We ran GGA-PBEsol on PrCd3 [Fm-3m] and found that its G is 26 GPa and its Young's modulus is 70 GPa.
When orthorhombic BeB2O4 [Pna21] is calculated with r²SCAN, the G is 162 GPa and the Young's modulus is 385 GPa.
When Mg4CdS5 [I-4m2] is calculated with r²SCAN, the G is 20 GPa and the Young's modulus is 54 GPa.
When orthorhombic Ca2Os2O7 [Imm2] is calculated with r²SCAN, the G is 88 GPa and the Young's modulus is 224 GPa.
We ran r2SCAN+rVV10 on RbSrSb [P4/nmm] and found that its G is 8 GPa and its Young's modulus is 20 GPa.
When cubic Mn2MoO4 [Fd-3m] is calculated with r2SCAN+U, the G is 46 GPa and the Young's modulus is 126 GPa.
We ran r2SCAN+U on triclinic Li5Fe4SiO4(PO4)3 [P1] and found that its G is 26 GPa and its Young's modulus is 68 GPa.
We ran r²SCAN on MnCo3B4 [Pm] and found that its G is 143 GPa and its Young's modulus is 363 GPa.